amorphous oxide of In and Zn in the atomic ratio 1:1, Zn atom (bonded to 3 O and 1 H; to 4 O without the defect; 1.77 Å from the defect) at an O vacancy holding one H (charge -1; as H on metal; the missing O was bonded to 1 In and 2 Zn; nearest metals Zn at 1.7 Å, In at 1.9 Å, Zn at 2.0 Å, Zn at 3.1 Å and Zn at 3.4 Å)
functional: LAK on r2SCAN geometries
remark: such values missed their lab check; a learned potential made the glass; it may ionize in a larger cell; metals trap two of the electrons, and in HSE06 such forms are almost never as stable as charge +1
⁶⁷Zn quadrupole coupling constant (C_Q): -20.4 MHz